Computed values

Calculations on the reaction MoO2(acac)2* → MoO2(acac)* + acac* on Mo(110) precovered with 3.4 C2H5 per nm² (1.75 nm² cell, acac: acetylacetonate) with optB88-vdW//rev-vdW-DF2 (remark: the same calculation in rev-vdW-DF2 missed its lab check on clean surfaces' barriers; the barrier may be far too high, as the path may not begin at the reactant's lowest pose; the barrier may be far too high, as the top wasn't joined to the reactant; no saddle, as the path falls straight to the products) yield an activation energy along the proposed path, from the adsorbed reactant of 0.57 eV and an E_max of the proposed path vs. gas-phase reactant of -4.61 eV. With PBEsol on r2SCAN geometries, we obtain for Sn at an Ti site in a-TiB2 (unweighted average over sites) (remark: not checked against measurements; a learned potential made the glass; some hops differ from the host atom's; sites were chosen for an easy hop of the host's atom) an energy gained on bringing a Ti vacancy from far away to a neighbouring site of 0.39 eV. Calculations on an individual Y atom on an uncovered AlN(10-10) substrate with transition-state theory on rev-vdW-DF2 with r2SCAN+rVV10's prefactor (remark: the same calculation in r2SCAN+rVV10 missed its lab check on barriers) yield a rate constant k_hop(25 °C) per path, second easiest direction of 7e-32 s⁻¹, a rate constant k_hop(100 °C) per path, second easiest direction of 5.4e-23 s⁻¹, a rate constant k_hop(250 °C) per path, second easiest direction of 7.2e-13 s⁻¹ and a rate constant k_hop(400 °C) per path, second easiest direction of 3e-07 s⁻¹. With rev-vdW-DF2, we obtain for Co(iPr-amd)2 adsorbed on Si-terminated CoSi2(111) precovered with 4.0 CH3 per nm² (1.49 nm² cell, iPr-amd: N,N'-diisopropylacetamidinate) an internal Co-C bond length of the adsorbate of 2.37 Å, a longest C–C bond in the adsorbed species of 1.53 Å, a maximum Co-N bond length within the adsorbate of 1.91 Å and a maximum C-N bond length within the adsorbate of 1.46 Å.